Simulation summary

PBE gives Cd₂Zn₃O₅ (space group Imm2, No. 44) a density ρ of 5.962 g cm⁻³, an average distance from each atom to its closest neighbor of 2.042 angstrom, an a-axis lattice constant of 3.376 angstrom, a b-axis length of 17.00 angstrom, a cell length c of 4.864 angstrom and a Cd-site bond length averaged over the 4 nearest neighbours of 2.215 angstrom.

PBEsol predicts that Re₃Sb₂S₃ (space group P6̄2m, No. 189) has a density ρ of 10.51 g cm⁻³, an average distance from each atom to its closest neighbor of 2.488 angstrom, an a-axis lattice constant of 7.104 angstrom, a cell length c of 3.246 angstrom and a Sb-site bond length averaged over the 14 nearest neighbours of 2.950 angstrom.

PBEsol gives tetragonal PbTiO3 (space group P4mm) a density ρ of 7.997 g cm⁻³, an average distance from each atom to its closest neighbor of 1.999 angstrom, an a-axis lattice constant of 3.875 angstrom, a cell length c of 4.190 angstrom and a Pb-site bond length averaged over the 12 nearest neighbours of 2.843 angstrom. In the lab, it shows a density of 7.82 g/cm³ (macedonite, tetragonal perovskite) and a = 3.896, c = 4.144 Å (tetragonal perovskite, 298 K).

PBEsol predicts that CsCl-type AuMg has a density ρ of 10.64 g cm⁻³, an average distance from each atom to its closest neighbor of 2.820 angstrom, an a-axis lattice constant of 3.257 angstrom and a Mg-site bond length averaged over the 8 nearest neighbours of 2.820 angstrom. When it is measured, a = 3.266 Å (CsCl type (B2)).